Relaxed structures from a DFT study of Al on Ge's site in GeO2 (P42/mnm)

They can include metastable forms and reference structures, such as a clean host or a free molecule. Learned potentials proposed many of the starting structures, and made any amorphous part.

A periodic cell (AlGe47O96, charge -1), relaxed in HSE06:
144
Lattice="0 8.8233 8.6103 8.8233 0 -8.6103 0 8.8233 -8.6103" pbc="T T T"
O 7.472 7.477 -14.351
O 7.974 5.276 -12.911
Ge 6.62 6.618 -12.917
O 5.268 7.972 -12.916
O 7.97 9.678 -12.913
Ge 6.618 11.03 -12.905
Ge 8.821 4.41 -11.483
O 7.471 7.472 -11.481
Ge 4.414 8.827 -11.48
O 5.765 10.177 -11.476
O 7.47 11.883 -11.476
Ge 8.821 13.233 -11.48
O 5.261 7.961 -10.052
O 3.548 9.674 -10.052
O 7.974 14.099 -10.052
O 7.968 5.264 -10.047
Ge 6.615 6.619 -10.047
O 7.974 9.673 -10.045
Ge 6.618 11.03 -10.012
O 5.261 12.387 -10.045
O 7.47 3.059 -8.615
O 5.763 5.76 -8.612
O 3.063 7.475 -8.611
O 7.47 7.463 -8.613
Ge 8.815 8.833 -8.596
Ge 4.441 8.853 -8.614
O 5.759 10.171 -8.618
O 7.476 11.889 -8.618
Ge 4.42 13.227 -8.596
Ge 8.794 13.206 -8.614
O 7.968 0.856 -7.177
Ge 6.618 2.207 -7.177
O 5.268 3.557 -7.177
O 3.561 5.263 -7.177
O 7.967 5.264 -7.177
Ge 2.206 6.618 -7.177
Ge 6.612 6.623 -7.177
O 0.851 7.973 -7.177
O 5.264 7.964 -7.177
O 3.552 9.676 -7.177
O 7.983 9.665 -7.177
Ge 2.211 11.025 -7.177
Al 6.618 11.03 -7.177
O 5.253 12.395 -7.177
O 7.972 14.095 -7.177
Ge 6.623 15.437 -7.177
Ge 8.815 8.833 -5.757
Ge 4.42 13.227 -5.757
O 5.765 1.354 -5.739
O 3.065 3.061 -5.741
O 7.47 3.059 -5.739
Ge 4.412 4.412 -5.739
O 1.349 5.761 -5.742
O 5.763 5.76 -5.741
O 3.063 7.475 -5.742
O 7.47 7.463 -5.74
Ge 0 8.824 -5.739
Ge 4.441 8.853 -5.74
O 1.347 10.176 -5.741
O 5.759 10.171 -5.735
O 3.051 11.882 -5.74
O 7.476 11.889 -5.735
Ge 8.794 13.206 -5.74
O 5.765 14.596 -5.74
O 3.56 0.857 -4.306
Ge 2.206 2.209 -4.306
O 0.863 3.563 -4.301
O 5.265 3.559 -4.303
O 3.559 5.265 -4.303
O 7.968 5.264 -4.306
Ge 2.206 6.618 -4.315
Ge 6.615 6.619 -4.306
O 0.852 7.972 -4.303
O 5.261 7.961 -4.301
O 3.548 9.674 -4.301
O 7.974 9.673 -4.308
Ge 2.206 11.027 -4.306
Ge 6.618 11.03 -4.341
O 0.852 12.38 -4.306
O 5.261 12.387 -4.308
O 3.558 14.09 -4.313
O 3.06 3.06 -2.87
Ge 4.411 4.413 -2.863
O 1.353 5.765 -2.872
O 5.764 5.765 -2.87
O 3.059 7.471 -2.872
O 7.471 7.472 -2.873
Ge 0.001 8.823 -2.863
Ge 4.414 8.827 -2.873
O 1.352 10.177 -2.87
O 5.765 10.177 -2.877
O 3.06 11.883 -2.873
O 7.47 11.883 -2.877
Ge 4.411 13.236 -2.88
O 1.353 14.588 -2.871
O 5.764 14.588 -2.873
O 3.059 16.295 -2.871
Ge 2.206 2.204 -1.436
O 0.852 3.557 -1.437
O 3.558 5.266 -1.43
Ge 2.206 6.618 -1.438
Ge 6.62 6.618 -1.436
O 0.854 7.97 -1.43
O 5.268 7.972 -1.437
O 3.56 9.68 -1.437
O 7.97 9.678 -1.44
Ge 2.206 11.033 -1.436
Ge 6.618 11.03 -1.448
O 0.864 12.386 -1.442
O 5.265 12.382 -1.44
O 3.56 14.088 -1.44
Ge 2.206 15.442 -1.428
O 0.852 16.795 -1.44
O 1.347 1.352 -0.002
O 3.051 3.059 -0.003
Ge 0 4.412 -0.002
O 1.35 5.762 -0.004
O 5.765 5.773 -0.003
O 3.062 7.474 -0.004
O 7.472 7.477 -0.002
Ge 4.412 8.824 -0.002
O 1.361 10.177 -0.003
O 5.765 10.177 -0.004
O 3.065 11.884 -0.002
Ge 4.412 13.235 -0.004
O 1.349 14.584 -0.001
O 0.852 3.556 1.434
O 3.545 5.28 1.434
Ge 2.206 6.618 1.434
O 0.867 7.957 1.434
O 5.268 7.973 1.434
O 3.56 9.681 1.434
Ge 2.201 11.035 1.434
O 0.86 12.384 1.434
Ge 0 4.413 2.869
O 1.35 5.762 2.872
O 3.062 7.474 2.872
Ge 4.412 8.824 2.869
O 1.361 10.177 2.87
Ge 2.206 6.618 4.305
O 0.854 7.97 4.297
Ge 0.001 8.823 5.731
O 1.352 10.177 5.738
Ge 0 8.824 8.607
